Simulation summary

| Crystal | System | Method | Remark | log10 k$_{fwd}$ (k$_{fwd}$ in s⁻¹, adsorbed reactant) at 250 °C |
|---|---|---|---|---|
| amorphous SiO2 with 4.1 OH per nm² | reaction [C4H12NSi]* + Mo(MeCp)(CO)2(NO) → [C4H12NSi]Mo(MeCp)(CO)(NO)* + CO (Mo(MeCp)(CO)2(NO) = dicarbonyl(methylcyclopentadienyl)(nitrosyl)molybdenum) at a full inhibitor layer of bis(dimethylamino)dimethylsilane (bound by SiMe2(NMe2)2 + H* → SiC4H12N* + C2H7N; 2.1 per nm²), less one molecule per cell,, 1.45 nm² cell, gas at 10 Pa | transition-state theory on HSE06-D3(BJ)//r2SCAN+rVV10 | not checked against measurements; an unconfirmed saddle; one patch of a glass that a learned potential made; the reference layer relaxed to a lower form; the slab has a lower form; with estimated vibrations | -10.9 |